First-principles data

At the r²SCAN+rVV10 level, ScAlP2 in Pmn21 shows a volume of 20 Å³ per atom.
At the r²SCAN+U level, monoclinic Ni3VO4(AsO4) in C2/m, monoclinic shows a volume of 11 Å³ per atom.